{"formula": "polar o-Hf₀.₅Zr₀.₅O₂ with 6.25% of the cations replaced by Ca and 3.12% of the O sites left vacant as compensation", "case": "+2% biaxially strained (111) film, disorder represented by a single Hf₁₅Zr₁₅Ca₂O₆₂ SQS, concerted polarization flip, polar and spacer layers exchanging roles", "xc": "DFT-r2SCAN", "remark": "the same calculation in r2SCAN+rVV10 missed its lab check; real films switch at far lower fields", "intrinsic switching field from the maximum slope of the energy path, forward [MV/cm]": 5.5, "intrinsic coercive field for backward switching, from the steepest slope of the energy path [MV/cm]": 3.1}
{"formula": "polar o-Hf₀.₂₅Zr₀.₇₅O₂ with 3.12% of the cations replaced by Ba and 1.56% of the O sites left vacant as compensation", "case": "zero stress, single Zr₂₄Hf₇BaO₆₃ SQS cell, homogeneous polarization switching with polar and spacer layers interchanged", "xc": "DFT-r2SCAN", "remark": "the same calculation in r2SCAN+rVV10 missed its lab check; real films switch at far lower fields", "intrinsic switching field from the maximum slope of the energy path, forward [MV/cm]": 10.6, "intrinsic coercive field for backward switching, from the steepest slope of the energy path [MV/cm]": 9.4}